DFT results

Compound  Case  Theory  Remark  Number of contacts per unit area between film Ti and electrode C atoms [per nm²]  Shortest Ti(film)–C(electrode) distance [angstrom]  Average Ti–C contact length (Ti in the film, C in the electrode) [angstrom]  Number of contacts per unit area between film Zr and electrode C atoms [per nm²]  Shortest Zr(film)–C(electrode) distance [angstrom]  Average Zr–C contact length (Zr in the film, C in the electrode) [angstrom]
MFM capacitor of tetragonal (P4mm) PbZr0.5Ti0.5O3 (001) with its TiC(001) top and bottom electrodes shorted  17 cation planes thick, ending in (Zr,Ti)O2, ordered alloy, rock-salt TiC strained to fit the film, abrupt single-domain model, at the interface that the polarization points toward  r2SCAN+rVV10  not checked against measurements; the electrode is strained by up to 7.7%  3.1  1.99  1.99  3.1  2.19  2.19